DFT results

InGa₃Al₂As₆ (Pm, #6) | HSE06@PBE | calculated energy band gap: 1.36 eV
Be₁₂Ti (C2/m, #12) | r2SCAN | density of states within about 0.4 eV of the Fermi energy: 0.199 states/eV per atom
ordered Ba₀.₅Sr₀.₅Hf₀.₅Zr₀.₅O₃ (100) (I4̄, #82), t_film = 11.7 Å | PBEsol | VBM depth below vacuum: 5.78 eV
CaCu₅ (P6/mmm, #191), tantalum substitutional on calcium, doped with 16.7% tantalum | r2SCAN | lattice parameter a: 4.991 Å | lattice parameter c: 4.022 Å | average of the 18 shortest interatomic distances from the doping site: 3.019 Å | relative variation of the volume per atom: -2.325 %
NiSO (R3m, #160), ultrathin sheet, number of layers: 1 | PBE+D2 (remark: doubtful: it includes the strain energy of another functional's geometry) | E_form: -0.27 eV/atom
ZrSnS₄ (P2/m, #10), ultrathin sheet, 2L | optB88-vdW | electron affinity χ: 6.69 eV
Nb3Te4 (P63/m), (0001) surface, 7.3 Å film | PBE | workfunction: 4.41 eV
InGa₄AlP₆ (P1, #1) | HSE06 | calculated max. energy gap near E_F: 2.156 eV | calculated HOMO-LUMO gap: 2.156 eV
orthorhombic nickel germanide (100), t_film = 8.1 Å | PBE | avg. NN distance r_NN: 2.377 Å | extent of the slab's atomic coordinates along the surface normal: 7.321 Å | minimum distance between any two atoms: 2.336 Å
θ-alumina (100) (C2/m, #12), t_film = 17.4 Å | LDA | electron affinity χ: 2.96 eV; vs experiment: Al2O3 (phase not stated): electron affinity 1.92 eV
IrCoAl₂ (110) (Fm3̄m, #225), t_film = 8.3 Å | WC | density of states within about 0.2 eV of the Fermi energy: 0.620 states/eV per atom
ordered Ga₀.₅Al₀.₅N (010) (Pmc2₁, #26), t_film = 5.4 Å | PBEsol | VBM depth below vacuum: 5.87 eV